DFT results

Compound	Symmetry	Case	Method	Remark	Specific surface energy [J/m²]
La$_2$Rh$_2$In$_3$	C2/m	(100) slab, 9.4-Å-thick slab	MACE-MPA-0 (machine-learned potential)	-	0.82
TiNi4	I4/m	(110) surface, 15.9 Å film	MS1	doubtful: it includes the strain energy of another functional's geometry	2.65
YAlCO	R-3m	(11-20) slab, 5.2-Å-thick slab	MACE-MPA-0 (machine-learned potential)	-	1.60
Rb$_2$CuCl$_2$Br$_2$	Cmce	(100) slab, 8.1-Å-thick slab	GGA-PBEsol	-	0.06
YIrSi$_3$	I4mm	(100) slab, 6.2-Å-thick slab	MS-PBEl	doubtful: it includes the strain energy of another functional's geometry	1.32
MgIn2Po4	I-42m	(101) surface, 5.7 Å film	r²SCAN	-	0.25
ZrNi$_5$B$_2$	Immm	(100) slab, 5.1-Å-thick slab	r²SCAN+SOC	doubtful: it includes the strain energy of another functional's geometry	2.68
Cs₂CeCl₆ (cesium hexachlorocerate(IV))	P-3m1, no. 164	(0001) slab, 18.0 Å thick film	SCAN	doubtful: it includes the strain energy of another functional's geometry	0.08